formula & symmetry & case & functional & result \\
\hline
In$_3$Sn$_5$ & #47 & - & r2SCAN meta-GGA & density of states within about 0.4 eV of the Fermi energy 0.482 states/eV per atom \\
CsCl$_2$ & #139 & - & HSE12s & calculated VBM–CBM gap 4.24 eV \\
Ta17NiB12 & Amm2 & - & r2SCAN meta-GGA & density of states within about 0.4 eV of the Fermi energy 0.344 states/eV per atom \\
Pd5Au2Cu & I4/mmm & Pt substituting for Au, 12.5% Pt & rev-vdW-DF2 & density of states within about 0.4 eV of the Fermi energy 1.164 states/eV per atom \\
RhPt2CuAl8 & P422 & Zn substituting for Al, 1 in 16 & DFT (PBEsol) & density of states within about 0.4 eV of the Fermi energy 0.405 states/eV per atom \\
Fe4CoPdNi2 & Pm & - & r2SCAN meta-GGA & density of states within about 0.4 eV of the Fermi energy 0.594 states/eV per atom; spin polarization near E$_F$ -55.25 %; highest spin moment of any atom 3.182 μ_B \\
V-phase Sc$_2$AlSi$_2$ (100) surface & - & d$_{slab}$ = 16.4 Å & r2SCAN meta-GGA & electron work function 3.55 eV \\
Hf$_3$S$_3$Se$_2$Te & #146 & - & r2SCAN+D3(BJ) & effective mass of electrons 0.56 m_e \\